zinc blende magnesium selenide (F-43m), -1.5% biaxial strain in the (001) plane by LDA -> calculated minimum vertical band gap 2.556 eV; vs experimental value: unstrained MgSe (zinc blende, F-43m): band gap = 4.05 eV (300 K)
Cs2AgYCl6 (Fm-3m) by PBEsol (remark: without LO-TO splitting) -> highest phonon wavenumber at q = 0 (without LO–TO splitting) 296 cm⁻¹
ordered Cd0.5Hg0.5Te (R3m) by MACE-MPA-0 (machine-learned potential) -> wavenumber of the lowest-lying optical phonon at the Brillouin zone centre (negative if imaginary) 21.45 cm⁻¹
Ta4Zr (P-1) by BEEF-vdW -> electronic density of states near the Fermi level (within about 0.4 eV) 1.415 states/eV per atom
Pd2InF8 (C2/m) by r2SCAN+rVV10 -> mean atomic volume 13.2 Å³ per atom
TaSe2 (tantalum diselenide) (R-3m), -2.25% uniaxial strain along [11-20] by HSE06+D3(BJ) -> wavenumber of the lowest-lying optical phonon at the Brillouin zone centre (negative if imaginary) 162.8 cm⁻¹
SnSe (tin selenide) (R-3m), on the lattice of GeSe by HSE06 -> calculated energy band gap 0.00 eV; vs experimental value: unstrained SnSe (B29, Pnma): band gap = 0.88 eV
ordered Zn0.25Cd0.5Hg0.25S0.75Se0.25 (Pm) by SevenNet-l3i5 (machine-learned potential) -> formation energy from the elements -0.53 eV/atom
ordered Sr0.25Ca0.75S (Cmmm) by v2-sregTM -> directional harmonic mean hole mass ⟨1/m_h*⟩⁻¹ 0.533 m_e
Ti4RuAg (P4/mmm) by optPBE-vdW -> mean atomic volume 16.5 Å³ per atom
BaNb2O6 (barium metaniobate) (C2/m) by r2SCAN+D3(BJ) -> formation energy from the elements -3.09 eV/atom
W2P (I4/mcm), on the lattice of W2B by TM -> electronic density of states near the Fermi level (within about 0.2 eV) 0.522 states/eV per atom
CoPdNi4 (P3m1), +2.4% uniaxial strain along [11-20], other dimensions held by PET-OMat-S (machine-learned potential) -> wavenumber of the lowest-lying optical phonon at the Brillouin zone centre (negative if imaginary) 62.24 cm⁻¹
Mg3BN3 (P4/mmm), +2% biaxial strain in the (001) plane by HSE06 -> calculated minimum vertical band gap 1.292 eV
CaYRu2Si2 (P4mm) by PBEsol -> single-crystal elastic constant C33 108.0 GPa, single-crystal elastic constant C44 39.29 GPa, direction-averaged ω_p 2.852 eV, ab-plane unscreened plasma frequency 3.081 eV, Drude ħω_p (c-axis component) 2.327 eV, (ρλ)_avg over directions 19.70 10⁻¹⁶ Ω m²
Cd6S5Se (P31m) by HSE12 -> calculated energy band gap 2.42 eV